Computed values

We ran r2SCAN+rVV10 on tetragonal (P42/nmc) HfO2 with Gd on 6.25% of the cation sites and compensating vacancies on 1.56% of the O sites (clamped to the polar phase's (111) plane at -1% biaxial strain, in its own lowest orientation, one quasi-random Hf30Gd2O63 cell) (remark: the tetragonal cell is distorted, and is tetragonal only on average) and found that its mean Z* of Gd is 4.05 e, its mean Z* of Hf is 5.20 e and its mean Z* of O is -2.61 e.